PBEsol, Reuss's bound at 300 K gives LaPdGe2 [Cmcm, orthorhombic] a bulk modulus in the Reuss approximation at 300 K calculated with the PBEsol functional of 95 GPa.